Calculated properties

compound, space group, functional, remark, result
Ag2Ge3Br8, C2/m, HSE06, -, calculated band gap 2.77 eV
AlVTi2C, "P4/mmm, No. 123", r2SCAN, "metallic, and in good metals electrons carry most of the heat", K/μ 1.53; longitudinal sound velocity v_L 8.36 km/s; transverse speed of sound 4.94 km/s; average acoustic velocity 5.47 km/s; Debye characteristic temperature 677 K; κ_min 1.8 W/(m·K)
AlZr4Sc3, "Immm, No. 71", r2SCAN, -, mean Bader atomic volume of scandium 14.7 Å^3; mean Bader atomic volume of zirconium 27.3 Å^3; mean Bader atomic volume of aluminum 29.6 Å^3
HfPt2Au, P4/mmm, r2SCAN, -, volume-normalised absorption cross-section of a small spherical particle in water over 400–700 nm 10 μm²/μm³; volume-normalised absorption cross-section of a small spherical particle in water over 700–1350 nm 5.4 μm²/μm³
In5Ni2Ti, "I4/mmm, No. 139", r2SCAN, -, B_0 95 GPa
NiMnTa4, "I422, No. 97", r2SCAN, -, N(E_F) 0.78 per eV per atom
Ga2AgCa, "Cmcm, No. 63", r2SCAN, -, "real part of the dielectric function at 633 nm -6.1; optical dielectric constant (imaginary part, 633 nm) 20"
Ca3AgCs4F12, "Im-3m, No. 229", r²SCAN shifted to the HSE06 gap, -, direct-transition absorption coefficient α(589 nm) 0.00 per μm; ideal solar cell efficiency for a 0.5 μm thick absorber with direct absorption only 5.0 %
HfCuBi2S5, "Cmc21, No. 36", r²SCAN+rVV10, -, density of states at the Fermi energy including spin-orbit interaction 0.20 per eV per atom
YCl3O12, "P63/m, No. 176", r2SCAN, -, "m_h* (ab plane) 46 m0; c-axis hole mass m_h,c 15 m0"
Ni6FeSb, "P4/mmm, No. 123", r2SCAN, -, Sb 5p orbital occupancy per atom 3.6; Sb 5p-band center vs. E_F (occupied states) -5.48 eV
ScNiGaN, P4/nmm, r2SCAN, -, wavelength of the reflectance dip 730 nm; R_min at the reflectivity dip 38 %